When ordered Hf0.5Zr0.5N in No. 156 is calculated with PET-OMat-S (machine-learned potential), the elastic constant C44 is 114.2 GPa, the Poisson's ratio (Hill) is 0.251, the polycrystalline longitudinal elastic wave velocity vl is 6.404 km s⁻¹, the polycrystalline transverse sound velocity is 3.692 km s⁻¹ and the θD from elastic constants is 534.0 K.
We ran SevenNet-0 (machine-learned potential) on HgZn7S6Te2 in P3m1 and found that its elastic constant C44 is 16.60 GPa, its Poisson's ratio (Hill) is 0.351, its polycrystalline longitudinal elastic wave velocity vl is 4.131 km s⁻¹, its polycrystalline transverse sound velocity is 1.981 km s⁻¹ and its θD from elastic constants is 232.3 K.
When VSiC2 in No. 186 is calculated with PET-OMAD-S (machine-learned potential), the elastic constant C44 is 71.05 GPa.
We ran MACE-MPA-0 (machine-learned potential) on the Pt-Rh-Al compound Pt3RhAl4 in No. 146 and found that its elastic constant C44 is 81.39 GPa.
When MgAl2TiO6 (magnesium aluminum titanium oxide) in No. 123 is calculated with MACE-MPA-0 (machine-learned potential), the elastic constant C44 is 106.8 GPa, the Poisson's ratio (Hill) is 0.252, the polycrystalline longitudinal elastic wave velocity vl is 9.435 km s⁻¹, the polycrystalline transverse sound velocity is 5.433 km s⁻¹ and the θD from elastic constants is 846.5 K.
We ran PBEsol on CdTe2 in Pa-3 and found that its elastic constant C44 is 18.50 GPa, its Poisson's ratio (Hill) is 0.353, its polycrystalline longitudinal elastic wave velocity vl is 3.129 km s⁻¹, its polycrystalline transverse sound velocity is 1.491 km s⁻¹ and its θD from elastic constants is 160.6 K.
We ran MACE-MPA-0 (machine-learned potential) on the Li-Pd-Ga compound LiPdGa6 in No. 123 (remark: doubtful: it relaxed to a cell whose proportions differ from the given one's by over 8%) and found that its elastic constant C44 is 16.10 GPa, its Poisson's ratio (Hill) is 0.392, its polycrystalline longitudinal elastic wave velocity vl is 3.480 km s⁻¹, its polycrystalline transverse sound velocity is 1.465 km s⁻¹ and its θD from elastic constants is 184.5 K.
We ran PET-OMat-S (machine-learned potential) on HfTi3C3N in R3m and found that its elastic constant C44 is 175.3 GPa.
When rocksalt VC is calculated with PBE, the elastic constant C44 is 188.8 GPa, the Poisson's ratio (Hill) is 0.220, the polycrystalline longitudinal elastic wave velocity vl is 10.11 km s⁻¹, the polycrystalline transverse sound velocity is 6.052 km s⁻¹ and the θD from elastic constants is 957.9 K. In the lab, it shows a Poisson's ratio of 0.22 (298 K).
We ran PET-MAD-S 1.6+D3(BJ) (machine-learned potential) on WMoO4 in P-6m2 and found that its elastic constant C44 is 12.21 GPa and its Poisson's ratio (Hill) is 0.222.
When rock-salt TiN in Fm-3m (on the lattice of GaN) is calculated with WC, the elastic constant C44 is 165.9 GPa, the Poisson's ratio (Hill) is 0.217, the polycrystalline longitudinal elastic wave velocity vl is 9.832 km s⁻¹, the polycrystalline transverse sound velocity is 5.912 km s⁻¹ and the θD from elastic constants is 915.0 K. Experimentally, unstrained TiN (B1, Fm-3m) has a Debye temperature of 636 K (calorimetric, computed per mole of metal atoms only, low-temperature specific heat). Experimentally, unstrained TiN (Fm-3m) has a Poisson's ratio of 0.25, a longitudinal speed of sound of 9.4 km/s (Brillouin scattering) and a transverse speed of sound of 5.72 km/s (Brillouin scattering). Experimentally, unstrained TiN (cubic, Fm-3m) has a C44 of 163 GPa.
We ran MACE-MPA-0 (machine-learned potential) on Sn2CGe in No. 156 and found that its elastic constant C44 is 22.97 GPa.
We ran MACE-MPA-0 (machine-learned potential) on CSi3 in P-4m2 (remark: doubtful: it relaxed to a cell whose proportions differ from the given one's by over 8%) and found that its elastic constant C44 is 60.23 GPa.
When CPb3 in P-4m2 is calculated with PET-MAD-S 1.6 (machine-learned potential), the elastic constant C44 is 4.81 GPa and the Poisson's ratio (Hill) is 0.450.
We ran PBE on ordered Ge0.25Sn0.75 in No. 115 and found that its elastic constant C44 is 28.11 GPa.
We ran MACE-MPA-0 (machine-learned potential) on Ge3N4 in No. 159 and found that its elastic constant C44 is 73.43 GPa.
We ran MACE-MPA-0 (machine-learned potential) on the Cu-Nb-Mo-Co compound CuNb2MoCo8 in No. 115 and found that its elastic constant C44 is 86.78 GPa, its Poisson's ratio (Hill) is 0.332, its polycrystalline longitudinal elastic wave velocity vl is 5.798 km s⁻¹, its polycrystalline transverse sound velocity is 2.908 km s⁻¹ and its θD from elastic constants is 420.8 K.
We ran EAM (force field) on Zr2AgNi in P4/mmm (remark: doubtful: it relaxed to a cell whose proportions differ from the given one's by over 8%) and found that its elastic constant C44 is 66.39 GPa, its Poisson's ratio (Hill) is 0.346, its polycrystalline longitudinal elastic wave velocity vl is 4.637 km s⁻¹, its polycrystalline transverse sound velocity is 2.252 km s⁻¹ and its θD from elastic constants is 286.6 K.
We ran LDA on SnSe2 (tin selenide) in No. 186 (fixed SnS2 cell) and found that its elastic constant C44 is 27.65 GPa.
We ran MACE-MPA-0 (machine-learned potential) on ordered Ga0.8Al0.2P in No. 82 and found that its elastic constant C44 is 53.07 GPa, its Poisson's ratio (Hill) is 0.285, its theoretical Vickers hardness (Hv, empirical model) is 6.313 GPa, its polycrystalline longitudinal elastic wave velocity vl is 6.156 km s⁻¹, its polycrystalline transverse sound velocity is 3.377 km s⁻¹ and its θD from elastic constants is 407.1 K.
We ran MACE-MPA-0 (machine-learned potential) on ordered Ba0.5Sr0.5Hf0.5Ti0.5O3 in No. 131 and found that its elastic constant C44 is 98.91 GPa.
When face-centered cubic Cu is calculated with PBEsol, the elastic constant C44 is 93.12 GPa. Experiment gives it a C44 of 75.4 GPa (fcc).
When the Fe-Mn compound Fe13Mn3 in No. 123 is calculated with PET-OMat-S (machine-learned potential), the elastic constant C44 is 109.2 GPa, the Poisson's ratio (Hill) is 0.268, the polycrystalline longitudinal elastic wave velocity vl is 5.633 km s⁻¹, the polycrystalline transverse sound velocity is 3.172 km s⁻¹ and the θD from elastic constants is 468.8 K.
We ran MACE-MPA-0 (machine-learned potential) on Ba3HfSn2O9 in P4/mmm and found that its elastic constant C44 is 84.08 GPa, its Poisson's ratio (Hill) is 0.244, its polycrystalline longitudinal elastic wave velocity vl is 5.930 km s⁻¹, its polycrystalline transverse sound velocity is 3.449 km s⁻¹ and its θD from elastic constants is 464.9 K.